| Crystal | Symmetry | Case | Theory | Remark | Result |
|---|---|---|---|---|---|
| alpha-Al₂O₃ | - | C_{O}-Mg_{Al} pair, charge +1, atom: Mg with 5 O at 1.88 to 2.16 Å and 1 C at 2.13 Å, part of the defect | PBEsol ΔSCF on r2SCAN geometries | such values missed their lab check, which had only other elements; the frozen core may make Mg's shifts 10 to 20% too large | core-level Mg 2p binding-energy shift (relative to Mg on Al's site at charge -1) 1.01 eV |
| MgO | Fm-3m | B on Mg's site next to B on Mg's site, charge +2, atom: Mg with 6 O at 2.00 to 2.19 Å and 1 B at 2.41 Å, 2.4 Å from the defect | HSE06 ΔSCF on r2SCAN geometries | such values missed their lab check, which had only other elements; the frozen core may make Mg's shifts 10 to 20% too large | core-level Mg 2p binding-energy shift (relative to the perfect crystal) 0.93 eV |